Ba(PF$_6$)Cl (space group R3m) / DFT-r2SCAN / average partial charge on barium by Bader partitioning 1.73 e / average partial charge on phosphorus by Bader partitioning 4.00 e / average partial charge on chlorine by Bader partitioning -0.79 e / average partial charge on fluorine by Bader partitioning -0.82 e
NbMo$_2$Te$_4$Se$_2$ (space group R3m) / r²SCAN+rVV10 / average partial charge on niobium by Bader partitioning 1.54 e / average partial charge on molybdenum by Bader partitioning 0.67 e / average partial charge on tellurium by Bader partitioning -0.32 e / average partial charge on selenium by Bader partitioning -0.81 e
radium neptunium nitride Ra$_4$NpN$_5$ (space group I4) / DFT-r2SCAN / average partial charge on radium by Bader partitioning 1.39 e / average partial charge on neptunium by Bader partitioning 2.30 e / average partial charge on nitrogen by Bader partitioning -1.57 e
ZrNiSi (space group Pnma) / DFT-r2SCAN / average partial charge on zirconium by Bader partitioning 1.55 e / average partial charge on nickel by Bader partitioning -0.64 e / average partial charge on silicon by Bader partitioning -0.91 e
La-Ni-Rh-Ga compound LaNiRhGa$_2$ (space group P4/nmm) / DFT-r2SCAN / average partial charge on lanthanum by Bader partitioning 1.56 e / average partial charge on nickel by Bader partitioning -0.72 e / average partial charge on rhodium by Bader partitioning -0.83 e / average partial charge on gallium by Bader partitioning 0.00 e
iron silicide Fe$_2$Si (space group Cmcm) / DFT-r2SCAN / average partial charge on iron by Bader partitioning 0.05 e / average partial charge on silicon by Bader partitioning -0.11 e
potassium magnesium tungsten oxide K$_4$MgW$_3$O$_{12}$ (space group P$\bar{1}$) / DFT-r2SCAN / average partial charge on potassium by Bader partitioning 0.88 e / average partial charge on magnesium by Bader partitioning 1.78 e / average partial charge on tungsten by Bader partitioning 2.92 e / average partial charge on oxygen by Bader partitioning -1.17 e
silver mercury chloride Ag$_3$HgCl$_6$ (space group P2$_1$/c) / r²SCAN+rVV10 / average partial charge on silver by Bader partitioning 0.72 e / average partial charge on mercury by Bader partitioning 0.94 e / average partial charge on chlorine by Bader partitioning -0.52 e
Cs3LuAs2 (space group Ibam) / r²SCAN+rVV10 / average partial charge on cesium by Bader partitioning 0.69 e / average partial charge on lutetium by Bader partitioning 1.66 e / average partial charge on arsenic by Bader partitioning -1.86 e
Cr-Mn-Pd compound Cr$_3$MnPd$_{12}$ (space group P4/mmm) / DFT-r2SCAN / average partial charge on chromium by Bader partitioning 1.02 e / average partial charge on manganese by Bader partitioning 0.99 e / average partial charge on palladium by Bader partitioning -0.34 e
C$_{12}$N$_2$Br$_2$F$_8$ (space group P2$_1$/c) / r²SCAN+rVV10 / average partial charge on carbon by Bader partitioning 0.52 e / average partial charge on nitrogen by Bader partitioning -0.48 e / average partial charge on bromine by Bader partitioning 0.07 e / average partial charge on fluorine by Bader partitioning -0.67 e
rubidium gallium arsenide RbGaAs (space group C2/m) / r²SCAN+rVV10 / average partial charge on rubidium by Bader partitioning 0.73 e / average partial charge on gallium by Bader partitioning 0.38 e / average partial charge on arsenic by Bader partitioning -1.11 e
β-Ca$_3$Al$_2$N$_4$ / DFT-r2SCAN / average partial charge on calcium by Bader partitioning 1.45 e / average partial charge on aluminum by Bader partitioning 2.43 e / average partial charge on nitrogen by Bader partitioning -2.30 e
zinc vanadium oxide ZnV$_2$O$_6$ (space group P$\bar{3}$1m) / DFT-r2SCAN / average partial charge on zinc by Bader partitioning 1.48 e / average partial charge on vanadium by Bader partitioning 2.36 e / average partial charge on oxygen by Bader partitioning -1.03 e
Ti-Nb-Pt compound TiNb$_{14}$Pt (space group Cmmm) / DFT-r2SCAN / average partial charge on titanium by Bader partitioning 0.91 e / average partial charge on niobium by Bader partitioning 0.08 e / average partial charge on platinum by Bader partitioning -1.96 e
Li(N$_2$H$_4$)(BH$_4$) (space group Cc) / r²SCAN+rVV10 / average partial charge on lithium by Bader partitioning 0.89 e / average partial charge on boron by Bader partitioning 1.77 e / average partial charge on nitrogen by Bader partitioning -0.82 e / average partial charge on hydrogen by Bader partitioning -0.13 e